Task: estimate the HSE06 on r2SCAN geometries result for an O atom (neighbours In at 2.16 Å (which has 6 O), Zn at 2.21 Å (5 O), In at 2.24 Å (4 O), In at 2.25 Å (6 O); 3.24 Å from the defect) at an O vacancy holding one H (charge 0; as H on metal; the missing O was bonded to 1 In, 1 Ga and 1 Zn; nearest metals Ga at 1.7 Å, Zn at 2.2 Å, In at 2.6 Å, Zn at 3.1 Å and Zn at 3.5 Å) in amorphous InGaZnO4 of low density (5.53 g/cm³) (remark: a learned potential made the glass; this form is never the stable one in HSE06).
Answer: net s spin on the atom (in its PAW sphere) 0.006 electrons and net p spin on the atom (in its PAW sphere) 0.062 electrons

Task: estimate the HSE06 on r2SCAN geometries result for a Ga atom (neighbours O at 1.86, 1.86 and 1.92 Å; nearest metal Zn at 2.69 Å; 3.05 Å from the defect) with the most spin in its sphere at an O vacancy holding one H (charge 0; as H on metal; the missing O was bonded to 3 Ga; nearest metals Ga at 2.2 Å, Ga at 2.3 Å, Ga at 2.4 Å, Ga at 2.7 Å and Zn at 3.0 Å) in amorphous Ga-Zn oxide (Ga:Zn = 2:1) (remark: a learned potential made the glass; this form is never the stable one in HSE06).
Answer: net s spin on the atom (in its PAW sphere) 0.158 electrons, net p spin on the atom (in its PAW sphere) 0.119 electrons and net d spin on the atom (in its PAW sphere) 0.005 electrons

Q: What does HSE06 on r2SCAN geometries give for an In atom (neighbours O at 2.04, 2.06, 2.08 and 2.08 Å; nearest metal Zn at 3.10 Å; 4.53 Å from the defect) at an O vacancy holding one H (charge 0; as H on metal; the missing O was bonded to 1 Ga and 2 Zn; nearest metals Ga at 1.9 Å, Zn at 2.0 Å, Zn at 2.3 Å, In at 2.8 Å and Zn at 3.5 Å) in amorphous In-Ga-Zn oxide (In:Ga:Zn = 1:1:4) (remark: a learned potential made the glass; it may ionize in a larger cell; this form is never the stable one in HSE06)?
A: The net s spin on the atom (in its PAW sphere) is 0.002 electrons, the net p spin on the atom (in its PAW sphere) is -0.001 electrons and the net d spin on the atom (in its PAW sphere) is 0.000 electrons.

Q: What does HSE06 on r2SCAN geometries give for an O atom (neighbours Ga at 1.97 Å (which has 5 O), Zn at 2.01 Å (4 O), In at 2.19 Å (4 O), In at 2.27 Å (4 O); 2.77 Å from the defect) at an O vacancy with one H 3.5 Å away (charge 0; as H on metal; the missing O was bonded to 3 In; the metals nearest to the vacant site are In at 2.0 Å, In at 2.3 Å, In at 2.5 Å, In at 2.8 Å and Zn at 3.4 Å) in amorphous multicomponent oxide with In, Ga and Zn cations in a mole ratio of 5:1:6 (remark: a learned potential made the glass; it may ionize in a larger cell; this form is never the stable one in HSE06)?
A: The net s spin on the atom (in its PAW sphere) is 0.007 electrons and the net p spin on the atom (in its PAW sphere) is 0.058 electrons.

Task: estimate the LAK on r2SCAN geometries result for a Zn atom (neighbours O at 1.86, 1.87 and 1.97 Å; nearest metal Ga at 2.89 Å; 2.34 Å from the defect) at an O vacancy (charge +1; the missing O was bonded to 2 Ga and 1 Zn; nearest metals Ga at 1.9 Å, Zn at 2.3 Å, Ga at 2.4 Å, Zn at 3.1 Å and Ga at 3.5 Å) in amorphous In-Ga-Zn oxide (In:Ga:Zn = 1:1:2) (remark: a learned potential made the glass; this form is never the stable one in HSE06).
Answer: net s spin on the atom (in its PAW sphere) 0.008 electrons, net p spin on the atom (in its PAW sphere) 0.025 electrons and net d spin on the atom (in its PAW sphere) 0.025 electrons

Q: What does HSE06 on r2SCAN geometries give for an In atom (neighbours O at 2.06, 2.14, 2.14 and 2.27 Å; H at 1.81 Å; nearest metal Zn at 3.00 Å; 1.81 Å from the defect) at an O vacancy holding one H (charge 0; as H on metal; the missing O was bonded to 3 In; nearest metals In at 2.1 Å, In at 2.2 Å, In at 2.8 Å, In at 3.5 Å and Zn at 3.6 Å) in amorphous In-Zn oxide (In:Zn = 1:5) (remark: a learned potential made the glass; it may ionize in a larger cell; this form is never the stable one in HSE06)?
A: The net s spin on the atom (in its PAW sphere) is -0.001 electrons, the net p spin on the atom (in its PAW sphere) is 0.004 electrons and the net d spin on the atom (in its PAW sphere) is 0.002 electrons.

Task: estimate the r²SCAN result for an In atom (neighbours O at 2.02, 2.05, 2.09 and 2.18 Å; nearest metal Ga at 3.10 Å; 2.2 Å from the defect) at an O vacancy with one H 3.1 Å away (charge 0; as H on metal; the missing O was bonded to 1 In and 2 Ga; the metals nearest to the vacant site are Ga at 1.9 Å, Ga at 2.2 Å, In at 2.2 Å, Ga at 2.6 Å and Ga at 3.5 Å) in amorphous In-Ga-O with In:Ga = 1:1 (remark: a learned potential made the glass; it may ionize in a larger cell; this form is never the stable one in HSE06).
Answer: net s spin on the atom (in its PAW sphere) 0.017 electrons, net p spin on the atom (in its PAW sphere) 0.013 electrons and net d spin on the atom (in its PAW sphere) 0.007 electrons

Task: estimate the HSE06 on r2SCAN geometries result for a Ga atom (neighbours O at 1.84, 1.89 and 2.14 Å; H at 1.99 Å; nearest metal Zn at 2.73 Å; 1.87 Å from the defect) with the most spin in its sphere at an O vacancy holding one H (charge 0; as H on metal; the missing O was bonded to 2 Ga and 1 Zn; nearest metals Ga at 1.7 Å, Ga at 1.9 Å, Zn at 2.6 Å, Ga at 3.0 Å and Ga at 3.2 Å) in amorphous multicomponent oxide with In, Ga and Zn cations in a mole ratio of 1:2:1 (remark: a learned potential made the glass; it may ionize in a larger cell; this form is never the stable one in HSE06).
Answer: net s spin on the atom (in its PAW sphere) 0.189 electrons, net p spin on the atom (in its PAW sphere) 0.109 electrons and net d spin on the atom (in its PAW sphere) 0.004 electrons

Task: estimate the LAK on r2SCAN geometries result for an In atom (neighbours O at 2.09, 2.10 and 2.13 Å; nearest metal Ga at 3.29 Å; 1.86 Å from the defect) with the most spin in its sphere at an O vacancy holding one H (charge 0; as H on metal; the missing O was bonded to 3 In and 1 Zn; nearest metals In at 1.9 Å, In at 2.4 Å, Zn at 2.5 Å, In at 2.6 Å and Zn at 3.6 Å) in amorphous In-Ga-Zn oxide (In:Ga:Zn = 4:2:3) (remark: a learned potential made the glass; it may ionize in a larger cell; this form is never the stable one in HSE06).
Answer: net s spin on the atom (in its PAW sphere) 0.218 electrons, net p spin on the atom (in its PAW sphere) 0.100 electrons and net d spin on the atom (in its PAW sphere) -0.011 electrons

Q: What does r²SCAN give for an O atom (neighbours Zn at 2.04 Å (which has 4 O), Zn at 2.10 Å (4 O), In at 2.15 Å (5 O), In at 2.16 Å (5 O); 3.14 Å from the defect) at an O vacancy with one H 2.0 Å away (charge 0; as H on metal; the missing O was bonded to 2 In and 2 Zn; the metals nearest to the vacant site are In at 2.1 Å, In at 2.2 Å, Zn at 2.2 Å, Zn at 2.4 Å and Zn at 3.4 Å) in amorphous multicomponent oxide with In, Ga and Zn cations in a mole ratio of 2:1:1 (remark: a learned potential made the glass; it may ionize in a larger cell; this form is never the stable one in HSE06)?
A: The net s spin on the atom (in its PAW sphere) is 0.007 electrons and the net p spin on the atom (in its PAW sphere) is 0.039 electrons.

Q: What does r²SCAN give for an In atom (neighbours O at 2.07, 2.10, 2.12, 2.13 and 2.14 Å; nearest metal Ga at 3.30 Å; 3.12 Å from the defect) at an O vacancy with one H 2.2 Å away (charge 0; as H on metal; the missing O was bonded to 3 Ga; the metals nearest to the vacant site are Ga at 1.6 Å, Ga at 1.7 Å, Ga at 2.4 Å, Ga at 3.7 Å and Ga at 3.7 Å) in amorphous multicomponent oxide with In, Ga and Zn cations in a mole ratio of 1:4:1 (remark: a learned potential made the glass; this form is never the stable one in HSE06)?
A: The net s spin on the atom (in its PAW sphere) is -0.001 electrons, the net p spin on the atom (in its PAW sphere) is 0.000 electrons and the net d spin on the atom (in its PAW sphere) is 0.001 electrons.

Q: What does LAK on r2SCAN geometries give for a Ga atom (neighbours O at 1.86, 1.88, 1.99 and 2.02 Å; nearest metal Ga at 2.67 Å; 5.07 Å from the defect) with the most spin in its sphere at an O vacancy (charge +1; the missing O was bonded to 3 Ga; nearest metals Ga at 1.9 Å, Ga at 2.2 Å, Ga at 3.1 Å, Ga at 3.1 Å and Ga at 3.2 Å) in amorphous-phase Ga$_2$O$_3$ (remark: a learned potential made the glass; this form is never the stable one in HSE06)?
A: The net s spin on the atom (in its PAW sphere) is 0.049 electrons, the net p spin on the atom (in its PAW sphere) is 0.062 electrons and the net d spin on the atom (in its PAW sphere) is 0.018 electrons.

Task: estimate the LAK on r2SCAN geometries result for a Zn atom (neighbours O at 1.99, 2.00, 2.04, 2.13 and 2.25 Å; nearest metal Ga at 2.66 Å; 4.32 Å from the defect) at an O vacancy holding one H (charge 0; as H on metal; the missing O was bonded to 1 In, 2 Ga and 1 Zn; nearest metals Ga at 1.8 Å, Ga at 2.2 Å, In at 2.4 Å, Zn at 2.9 Å and Ga at 3.6 Å) in amorphous multicomponent oxide with In, Ga and Zn cations in a mole ratio of 2:3:1 (remark: a learned potential made the glass; it may ionize in a larger cell; this form is never the stable one in HSE06).
Answer: net s spin on the atom (in its PAW sphere) 0.015 electrons, net p spin on the atom (in its PAW sphere) 0.015 electrons and net d spin on the atom (in its PAW sphere) 0.014 electrons

Task: estimate the LAK on r2SCAN geometries result for a Zn atom (neighbours O at 1.83, 1.96 and 2.04 Å; nearest metal Ga at 2.67 Å; 1.85 Å from the defect) at an O vacancy (charge +1; the missing O was bonded to 2 In, 1 Ga and 1 Zn; nearest metals Zn at 1.9 Å, Ga at 2.0 Å, In at 2.5 Å, In at 2.7 Å and Ga at 3.2 Å) in amorphous multicomponent oxide with In, Ga and Zn cations in a mole ratio of 4:1:1 (remark: a learned potential made the glass; the structure isn't a minimum in HSE06; this form is never the stable one in HSE06).
Answer: net s spin on the atom (in its PAW sphere) 0.024 electrons, net p spin on the atom (in its PAW sphere) 0.048 electrons and net d spin on the atom (in its PAW sphere) 0.022 electrons

Q: What does LAK on r2SCAN geometries give for a Ga atom (neighbours O at 1.79, 1.84, 1.86 and 1.90 Å; nearest metal Ga at 3.00 Å; 4.54 Å from the defect) at an O vacancy holding one H (charge 0; as H on metal; the missing O was bonded to 2 Ga and 1 Zn; nearest metals Ga at 1.6 Å, Ga at 1.9 Å, Zn at 2.3 Å, Ga at 3.0 Å and Ga at 3.3 Å) in amorphous Ga-Zn-O with Ga:Zn = 5:1 (remark: a learned potential made the glass; this form is never the stable one in HSE06)?
A: The net s spin on the atom (in its PAW sphere) is 0.004 electrons, the net p spin on the atom (in its PAW sphere) is 0.004 electrons and the net d spin on the atom (in its PAW sphere) is 0.000 electrons.

Task: estimate the r²SCAN result for a Ga atom (neighbours O at 1.84, 1.86 and 1.96 Å; H at 1.55 Å; nearest metal Ga at 3.12 Å; 1.55 Å from the defect) at an O vacancy holding one H (charge 0; as H on metal; the missing O was bonded to 2 Ga and 1 Zn; nearest metals Ga at 1.8 Å, Ga at 1.8 Å, Ga at 3.5 Å, Zn at 3.6 Å and Zn at 3.6 Å) in amorphous Ga-Zn oxide (Ga:Zn = 1:1) (remark: a learned potential made the glass; this form is never the stable one in HSE06).
Answer: net s spin on the atom (in its PAW sphere) 0.008 electrons, net p spin on the atom (in its PAW sphere) 0.015 electrons and net d spin on the atom (in its PAW sphere) 0.011 electrons